MgTe₂O₅ [Pbcn, no. 60], p-type conduction by HSE06+SOC → highest power factor normalised by the relaxation time at room temperature 4.4 ×10¹⁰ W/(m K² s), highest power factor normalised by the relaxation time at 600 K 12 ×10¹⁰ W/(m K² s), highest power factor normalised by the relaxation time at 900 K 20 ×10¹⁰ W/(m K² s)
Ba₂GdInSe₅ [Cmc2₁, no. 36] by r²SCAN+rVV10 → high-frequency edge of the phonon DOS 249 cm-1, highest LO phonon frequency at Γ 249 cm-1, average phonon wavenumber 116 cm-1, Debye temperature from the mean lattice vibrational frequency 223 K, max. phononic bandgap width 22 cm-1, zero-point energy (ZPE) 21.6 meV/atom
Mg₂AsPO₇ [Cm, no. 8], free carriers (electrons) by r²SCAN+SOC → absolute Seebeck coefficient S(T = 600 K) at doping level N = 1e+18 cm⁻³ -498 μV K⁻¹, absolute Seebeck coefficient S(T = 600 K) at doping level N = 1e+19 cm⁻³ -302 μV K⁻¹, absolute Seebeck coefficient S(T = 600 K) at doping level N = 1e+20 cm⁻³ -128 μV K⁻¹
Ba10Bi4O3 [I4/mmm] by r²SCAN+rVV10 → high-frequency edge of the phonon DOS 311 cm-1, average phonon wavenumber 100 cm-1, Debye temperature from the mean lattice vibrational frequency 192 K, max. phononic bandgap width 17 cm-1, zero-point energy (ZPE) 18.6 meV/atom, specific heat capacity at constant volume cV (T = 298 K) 0.183 J/(g K)
Ag₂InBS₄ [I4̄, no. 82], free carriers (electrons) by HSE06+SOC → absolute Seebeck coefficient S(T = 600 K) at doping level N = 1e+18 cm⁻³ -389 μV K⁻¹, absolute Seebeck coefficient S(T = 600 K) at doping level N = 1e+19 cm⁻³ -201 μV K⁻¹, absolute Seebeck coefficient S(T = 600 K) at doping level N = 1e+20 cm⁻³ -66 μV K⁻¹
Ba₃CaGe₂O₆ [P3̄m1, no. 164] by r²SCAN → first-neighbor distance r(Ge–O) 1.85 Å, first-neighbor distance r(Ca–O) 2.29 Å, first-neighbor distance r(Ba–O) 2.80 Å
Sr₂ZnAsP [Cmc2₁, no. 36] by r²SCAN+rVV10 → √⟨u_a²⟩ of Sr at 298 K 0.093 Å, root-mean-square displacement of strontium atoms along b at 298 K 0.102 Å, root-mean-square displacement of strontium along the c axis at 298 K 0.102 Å, √⟨u_a²⟩ of Zn at 298 K 0.091 Å, root-mean-square displacement of zinc atoms along b at 298 K 0.117 Å, root-mean-square displacement of zinc along the c axis at 298 K 0.125 Å
Na₂MgAlF₇ [Imma, no. 74], free carriers (electrons) by HSE06+SOC → absolute Seebeck coefficient S(T = 600 K) at doping level N = 1e+18 cm⁻³ -512 μV K⁻¹, absolute Seebeck coefficient S(T = 600 K) at doping level N = 1e+19 cm⁻³ -315 μV K⁻¹, absolute Seebeck coefficient S(T = 600 K) at doping level N = 1e+20 cm⁻³ -137 μV K⁻¹
antifluorite sodium selenide by r²SCAN+rVV10 → Na-projected mean phonon frequency 163 cm-1, Se-projected mean phonon frequency 112 cm-1
CrTa2O6 [P21/c] by r²SCAN+U and HSE06 → ν of the strongest IR band 323 cm-1, integrated intensity of the strongest infrared absorption band 1980 km/mol, sum of infrared (IR) band intensities 14581 km/mol, largest ωLO among the polar modes 880 cm-1
Ag₂Nb₄O₁₁ [Cc, no. 9] by r²SCAN → high-frequency edge of the phonon DOS 885 cm-1, highest LO phonon frequency at Γ 885 cm-1, average phonon wavenumber 337 cm-1, Debye temperature from the mean lattice vibrational frequency 646 K, max. phononic bandgap width 35 cm-1, zero-point energy (ZPE) 62.6 meV/atom
Zr₂Pt₂AlSb [I4̄2d, no. 122], p-type conduction by r²SCAN+SOC (remark: The undoped crystal's own electrons and holes change the coefficient by 10 μV/K or more up to 10¹⁸ per cm³ at 900 K, and the second set's often at heavier doping and lower temperature too. Those values hang on the gap, and on giving electrons and holes the same relaxation time. HSE06 gives these bands a gap of 1.33 eV) → absolute Seebeck coefficient S(T = 300 K) at doping level N = 1e+18 cm⁻³ 623 μV K⁻¹, absolute Seebeck coefficient S(T = 300 K) at doping level N = 1e+19 cm⁻³ 425 μV K⁻¹, absolute Seebeck coefficient S(T = 300 K) at doping level N = 1e+20 cm⁻³ 230 μV K⁻¹, absolute Seebeck coefficient S(T = 300 K) at doping level N = 1e+21 cm⁻³ 72 μV K⁻¹
SnGeS3 [P21/c] by r²SCAN+rVV10 → √⟨u_a²⟩ of Sn at 298 K 0.134 Å, root-mean-square displacement of tin atoms along b at 298 K 0.167 Å, root-mean-square displacement of tin along the c axis at 298 K 0.140 Å, √⟨u_a²⟩ of Ge at 298 K 0.111 Å, root-mean-square displacement of germanium atoms along b at 298 K 0.120 Å, root-mean-square displacement of germanium along the c axis at 298 K 0.090 Å
CdSb₂ [Pna2₁, no. 33] by r²SCAN → powder d_eff 62.7 pm/V, d_max for E(2ω) ∥ E(ω) 97.7 pm/V, Miller coefficient 0.046 pm/V
body-centered cubic silver phosphate by r²SCAN (remark: signs depend on the cell's orientation) → SHG coefficient d14 -8.67 pm/V
Hg₂Zn₂OF₆ [Fd3̄m, no. 227] by HSE → high-frequency dielectric constant 3.12, real part of the refractive index 1.77, optical anisotropy Δn 0.000, below-bandgap Fresnel reflectance 0.077, αel 14.0 Å³ per formula unit
MnP-type RhSb by r²SCAN → percentage lattice strain Δa/a at 1% volume dilatation 0.23, percent change in lattice parameter b per 1% change in volume 0.29, percent change in lattice parameter c per 1% change in volume 0.48
Eu₂GeSe₄ [P2₁, no. 4] by PBEsol+U → longitudinal piezoelectric e constant maximised over direction 0.62 C m⁻², maximum longitudinal piezoelectric strain coefficient 13.6 pC/N, maximum shear piezoelectric coefficient d 13.1 pC/N, magnitude of the hydrostatic piezoelectric strain constant 9.4 pC/N, max. longitudinal piezo voltage constant g 105 mV m/N, largest squared electromechanical coupling coefficient for thickness vibration 5.7 %
antiperovskite Sc₃PbB by r²SCAN+SOC (remark: The undoped crystal's own electrons and holes change the coefficient by 10 μV/K or more up to 10²¹ per cm³ at 300 K, up to 10²¹ at 600 K and up to 10²¹ at 900 K, and the second set's often at heavier doping and lower temperature too. Those values hang on the overlap, and on giving electrons and holes the same relaxation time. r2SCAN can close a real gap. HSE06 gives these bands no gap) → equilibrium electron-hole pair density of the undoped crystal at room temperature 2.7e+20 cm^-3, equilibrium electron-hole pair density of the undoped crystal at 600 K 4.3e+20 cm^-3, equilibrium electron-hole pair density of the undoped crystal at 900 K 6.2e+20 cm^-3
Ag₂NiCr₃Se₈ [R3̄m, no. 166] by r²SCAN → avg. on-site spring constant k of Ag 76 N/m, avg. on-site spring constant k of Ni 148 N/m, avg. on-site spring constant k of Cr 150 N/m, avg. on-site spring constant k of Se 124 N/m
K₂SiO₂(NH₂)₂ [P2₁/c, no. 14], free carriers (electrons) by r²SCAN+SOC → highest power factor normalised by the relaxation time at room temperature 2.9 ×10¹⁰ W/(m K² s), highest power factor normalised by the relaxation time at 600 K 8.0 ×10¹⁰ W/(m K² s), highest power factor normalised by the relaxation time at 900 K 15 ×10¹⁰ W/(m K² s)
Rb₂In₂B₂P₄O₁₆(OH)₂ [P1̄, no. 2] by r²SCAN → high-frequency dielectric constant 2.59, ionic part of the relative permittivity 3.41, real part of the refractive index 1.61, optical anisotropy Δn 0.016, below-bandgap Fresnel reflectance 0.055, αel 30.9 Å³ per formula unit
SmGaSb₂ [C222₁, no. 20] by r²SCAN → plasma energy ħω_p along a 4.0 eV, Drude plasma frequency along b 1.1 eV, c-axis plasma frequency 4.0 eV
Sr2AgBiO6 [P21/c] by r²SCAN → Ag-projected mean phonon frequency 200 cm-1, Sr-projected mean phonon frequency 135 cm-1, Bi-projected mean phonon frequency 151 cm-1, O-projected mean phonon frequency 384 cm-1
tetragonal cadmium diphosphide, free carriers (electrons) by r²SCAN+SOC → absolute Seebeck coefficient S(T = 300 K) at doping level N = 1e+18 cm⁻³ -520 μV K⁻¹, absolute Seebeck coefficient S(T = 300 K) at doping level N = 1e+19 cm⁻³ -324 μV K⁻¹, absolute Seebeck coefficient S(T = 300 K) at doping level N = 1e+20 cm⁻³ -142 μV K⁻¹, absolute Seebeck coefficient S(T = 300 K) at doping level N = 1e+21 cm⁻³ -43 μV K⁻¹
Sb₃SeS₃ [P1̄, no. 2], free carriers (electrons) by HSE06+SOC → highest power factor normalised by the relaxation time at room temperature 0.017 ×10¹⁰ W/(m K² s), highest power factor normalised by the relaxation time at 600 K 0.079 ×10¹⁰ W/(m K² s), highest power factor normalised by the relaxation time at 900 K 0.25 ×10¹⁰ W/(m K² s)
Zn₈Se₇S [F4̄3m, no. 216], free carriers (electrons) by r²SCAN+SOC → absolute Seebeck coefficient S(T = 900 K) at doping level N = 1e+18 cm⁻³ -388 μV K⁻¹, absolute Seebeck coefficient S(T = 900 K) at doping level N = 1e+19 cm⁻³ -201 μV K⁻¹, absolute Seebeck coefficient S(T = 900 K) at doping level N = 1e+20 cm⁻³ -70 μV K⁻¹
CsCuZrSe₃ [Cmcm, no. 63] by r²SCAN+SOC (remark: The undoped crystal's own electrons and holes change the coefficient by 10 μV/K or more up to 10¹⁹ per cm³ at 600 K and up to 10¹⁹ at 900 K, and the second set's often at heavier doping and lower temperature too. Those values hang on the gap, and on giving electrons and holes the same relaxation time. r2SCAN usually makes a gap too narrow. HSE06 gives these bands a gap of 0.95 eV) → relaxation-time-normalized electrical conductivity of the undoped crystal at room temperature 0.00034 ×10¹⁸ per Ω m s, relaxation-time-normalized electrical conductivity of the undoped crystal at 600 K 0.10 ×10¹⁸ per Ω m s, relaxation-time-normalized electrical conductivity of the undoped crystal at 900 K 0.77 ×10¹⁸ per Ω m s
terbium oxysulfide [P3̄m1, no. 164], at 300 K by r²SCAN → 50% thermal conductivity accumulation frequency 71 cm-1, 90% thermal conductivity accumulation frequency 147 cm-1
PbSn₃Te₄ [Pm3̄m, no. 221] by r²SCAN+SOC (remark: The undoped crystal's own electrons and holes change the coefficient by 10 μV/K or more up to 10¹⁹ per cm³ at 300 K, up to 10¹⁹ at 600 K and up to 10²⁰ at 900 K, and the second set's often at heavier doping and lower temperature too. Those values hang on the overlap, and on giving electrons and holes the same relaxation time. r2SCAN can close a real gap. HSE06 gives these bands no gap) → relaxation-time-normalized electrical conductivity of the undoped crystal at room temperature 3.5 ×10¹⁸ per Ω m s, relaxation-time-normalized electrical conductivity of the undoped crystal at 600 K 5.4 ×10¹⁸ per Ω m s, relaxation-time-normalized electrical conductivity of the undoped crystal at 900 K 9.2 ×10¹⁸ per Ω m s
NiRhTeO₆ [P4₂nm, no. 102] by r²SCAN+U → average phonon wavenumber 396 cm-1, Debye temperature from the mean lattice vibrational frequency 759 K, max. phononic bandgap width 82 cm-1, zero-point energy (ZPE) 73.6 meV/atom, specific heat capacity at constant volume cV (T = 298 K) 0.425 J/(g K)
digallium pentatelluride [I4/m, no. 87], p-type conduction by HSE06+SOC → absolute Seebeck coefficient S(T = 900 K) at doping level N = 1e+18 cm⁻³ 715 μV K⁻¹, absolute Seebeck coefficient S(T = 900 K) at doping level N = 1e+19 cm⁻³ 518 μV K⁻¹, absolute Seebeck coefficient S(T = 900 K) at doping level N = 1e+20 cm⁻³ 320 μV K⁻¹, absolute Seebeck coefficient S(T = 900 K) at doping level N = 1e+21 cm⁻³ 124 μV K⁻¹